Computed values

When Hg incorporated on the In sublattice in MgIn<sub>2</sub>Ga<sub>2</sub> [P4/mbm] (1 in 12) is calculated with r²SCAN+D3(BJ)-ATM+SOC, the DOS within ~0.4 eV of E<sub>F</sub> is 0.412 states/eV per atom.
When Ta<sub>2</sub>VRh [P4<sub>2</sub>/mmc] is calculated with HSE12s, the DOS within ~0.4 eV of E<sub>F</sub> is 0.562 states/eV per atom.
We ran DFT-PBEsol on In incorporated on the Zn sublattice in Ca<sub>3</sub>Ni<sub>7</sub>Zn<sub>2</sub> [C2/m] (1 in 6) and found that its DOS within ~0.4 eV of E<sub>F</sub> is 0.776 states/eV per atom.
When a neutral Pt vacancy (V_Pt) in Pt2RhSc [P4/mmm] (32 atoms/cell) is calculated with WC, the DOS within ~0.4 eV of E<sub>F</sub> is 0.839 states/eV per atom.
We ran DFT-PBEsol on Sc5SiTe5 [C2/m] and found that its DOS within ~0.4 eV of E<sub>F</sub> is 0.293 states/eV per atom.
We ran rev-vdW-DF2 on Fe substituting for Ru (site 3 of 6) in Ru6NiCu2Al5 [P4mm] (16.7% Fe) and found that its DOS within ~0.4 eV of E<sub>F</sub> is 0.976 states/eV per atom, its DOS spin polarization near E<sub>F</sub> is -9.37 %, its total magnetic moment per cell is 1.409 μB and its largest local magnetic moment (spin contribution) is 1.277 μB.
We ran DFT (r2SCAN) on a neutral Te vacancy (next to 1 Mo and 2 Ta) in TaMo<sub>3</sub>Se<sub>6</sub>Te<sub>2</sub> [Cm] (24-atom cell) (remark: doubtful: the average over energy may be far from the value at the Fermi level itself, and can even change the other way) and found that its DOS within ~0.4 eV of E<sub>F</sub> is 0.170 states/eV per atom.
We ran hybrid DFT (HSE06) on a neutral vanadium vacancy in V<sub>3</sub>N<sub>2</sub> [R-3c] (40-atom cell) and found that its DOS within ~0.4 eV of E<sub>F</sub> is 0.368 states/eV per atom.
We ran HISS on Au incorporated on the Co sublattice in BaLa<sub>2</sub>Co [R3m] (1 in 7) and found that its DOS within ~0.4 eV of E<sub>F</sub> is 0.909 states/eV per atom.
We ran HISS on a neutral Si vacancy in MgNiSi [I4/mmm] (30-atom cell) and found that its DOS within ~0.4 eV of E<sub>F</sub> is 0.286 states/eV per atom.
We ran DFT-PBEsol on Hf incorporated on the Sc sublattice in Sc<sub>2</sub>AgZn [P4/mmm] (1 in 16) and found that its DOS within ~0.4 eV of E<sub>F</sub> is 0.902 states/eV per atom.
When Hf incorporated on the Cr sublattice in cubic Laves phase TiCr<sub>2</sub> (1 in 16) is calculated with r²SCAN+rVV10, the DOS within ~0.4 eV of E<sub>F</sub> is 0.717 states/eV per atom.
When Co substituting for Fe (site 1 of 2) in dhcp FeH [P63/mmc] (6.25% Co) is calculated with TM, the DOS within ~0.4 eV of E<sub>F</sub> is 0.496 states/eV per atom, the DOS spin polarization near E<sub>F</sub> is -49.58 %, the total magnetic moment per cell is 35.3 μB and the largest local magnetic moment (spin contribution) is 2.443 μB.
When Zr2PdZn2 [P4/mbm] is calculated with DFT (r2SCAN), the DOS within ~0.4 eV of E<sub>F</sub> is 0.714 states/eV per atom.
We ran SCAN+rVV10 on a neutral Au vacancy (2-fold site) in AuTeH [P-1] (36-atom cell) and found that its DOS within ~0.4 eV of E<sub>F</sub> is 0.150 states/eV per atom.
We ran DFT (LDA) on C14 TaCo2 [P63/mmc] and found that its DOS within ~0.4 eV of E<sub>F</sub> is 1.487 states/eV per atom, its DOS spin polarization near E<sub>F</sub> is -8.21 % and its largest local magnetic moment (spin contribution) is 0.660 μB.